DFT results

Crystal	Space group	Functional	Density [g cm⁻³]	Energy above the lowest-energy combination of other phases [meV atom⁻¹]	E_coh [eV atom⁻¹]	measured
TlSbTe₂	R3̄m	r2SCAN+rVV10	7.21	-23	2.76	density 7.34 g/cm³ (X-ray density)
BaAlO₂(O₂)	P1	r²SCAN	4.15	40	5.26	-